Calculated properties

Q: What does DD-PBE0 on HSE06 geometries give for the Ca–C complex (Ca_Al–C_Al) in corundum (Al2O3) (charge -3, spin 1/2, about C1 symmetry, nucleus: O with 4 Al at 1.85 to 1.99 Å, 2.39 Å from the atom with the most spin)?
A: The isotropic ¹⁷O hyperfine coupling a is -21.9 MHz, the axial ¹⁷O hyperfine coupling b (A∥ = a + 2b) is -5.15 MHz, the quadrupole coupling eQVzz/h of ¹⁷O is 2.59 MHz and the net spin on the atom (in its Voronoi cell) is 0.031 electrons.

Task: estimate the DD-PBE0 on HSE06 geometries result for Hf-site Cd (Cd_Hf) in monoclinic HfO2 (charge -1, spin 1/2, about C1 symmetry, nucleus: O with 3 Hf at 2.13 to 2.20 Å and 1 Cd at 2.35 Å, 2.67 Å from the atom with the most spin) (remark: this charge is never the stable one).
Answer: isotropic ¹⁷O hyperfine coupling a -4.20 MHz, axial ¹⁷O hyperfine coupling b (A∥ = a + 2b) -5.52 MHz, quadrupole coupling eQVzz/h of ¹⁷O -0.78 MHz and net spin on the atom (in its Voronoi cell) 0.030 electrons